Calculated properties

According to SevenNet-0+D3(BJ) (machine-learned potential), AgBrCl3In [P1] has a lowest optical-branch frequency at the BZ center (negative for an imaginary mode) of 30.36 cm⁻¹. At the r²SCAN level, Ta5Al [Cmmm] shows a lowest optical-branch frequency at the BZ center (negative for an imaginary mode) of 70.46 cm⁻¹. At the HSE06 level, Ag2BC2 [I4/mmm] (on the lattice of Mg2BC2) shows a lowest optical-branch frequency at the BZ center (negative for an imaginary mode) of -28.87 cm⁻¹. At the SevenNet-l3i5 (machine-learned potential) level, BaIrO6Si [P312] (-1% uniaxial strain along [11-20]) shows a lowest optical-branch frequency at the BZ center (negative for an imaginary mode) of 83.76 cm⁻¹. According to SevenNet-0 (machine-learned potential), RbNaZn2P2 [P-3m1] has a lowest optical-branch frequency at the BZ center (negative for an imaginary mode) of 50.44 cm⁻¹. According to r²SCAN, Al2As2In3P3 [Imm2] (+1% biaxial strain in the (001) plane) has a lowest optical-branch frequency at the BZ center (negative for an imaginary mode) of 49.82 cm⁻¹. According to optB88-vdW, BaHN [I4mm] has a lowest optical-branch frequency at the BZ center (negative for an imaginary mode) of 172.4 cm⁻¹. According to GGA-PBEsol, Co4NbSc [F-43m] (-1% biaxial strain in the (110) plane) has a lowest optical-branch frequency at the BZ center (negative for an imaginary mode) of 77.80 cm⁻¹. At the r²SCAN level, O5Ta2 [Cmmm] (+2.4% shear strain between [100] and [010]) shows a lowest optical-branch frequency at the BZ center (negative for an imaginary mode) of -31.25 cm⁻¹. According to PET-OMAD-S (machine-learned potential), AgPSe [Pnma] has a lowest optical-branch frequency at the BZ center (negative for an imaginary mode) of 17.83 cm⁻¹. At the MACE-MPA-0 (machine-learned potential) level, Au4Ru2Sc3Zr3 [I4/mmm] shows a lowest optical-branch frequency at the BZ center (negative for an imaginary mode) of 43.14 cm⁻¹. At the GGA-PBEsol level, CdHg3STe3 [Amm2] (+0.8% biaxial strain in the (001) plane) shows a lowest optical-branch frequency at the BZ center (negative for an imaginary mode) of 15.01 cm⁻¹. According to SevenNet-l3i5 (machine-learned potential), GaIrSrTi [F-43m] has a lowest optical-branch frequency at the BZ center (negative for an imaginary mode) of 103.3 cm⁻¹. At the GGA-PBEsol level, Pd3Zn2Al [Cmmm] shows a lowest optical-branch frequency at the BZ center (negative for an imaginary mode) of 32.85 cm⁻¹. According to GGA-PBEsol, AlTa2Zn [Amm2] (+3% biaxial strain in the (001) plane, other dimensions held) has a lowest optical-branch frequency at the BZ center (negative for an imaginary mode) of 61.35 cm⁻¹. According to MACE-MPA-0 (machine-learned potential), Ca2Cl3O2 [C2/m] (-3% uniaxial strain along [100], other dimensions held) (remark: doubtful: it relaxed to a cell whose proportions differ from the given one's by over 8%) has a lowest optical-branch frequency at the BZ center (negative for an imaginary mode) of 88.48 cm⁻¹.